- ordered CoNiAs₁.₅P₀.₅ in Pmm2: DFT-PBEsol (remark: doubtful: the cell and its end members may not have kept one structure) alloy formation enthalpy from the Pmma parent compounds CoNiAs₂ and CoNiP₂ 10.39 meV per atom